First-principles data

We ran DFT-r2SCAN on AlTaB (No. 63) and found that its median-to-maximum ratio of the plasma frequencies along the three principal axes is 0.92, its solar absorptivity of a planar surface is 49 %, its light transmittance τv of a layer of thickness 200 nm under daylight illumination is 0.00 %, its plasmonic quality factor −ε1/ε2 at 555 nm is 0.00, its reflectance R at λ = 555 nm is 42 % and its ΔR between polarizations at 555 nm is 11 points.
We ran DFT-r2SCAN on the Zr8Mg(110) surface (No. 63) and found that its work function is 3.66 eV.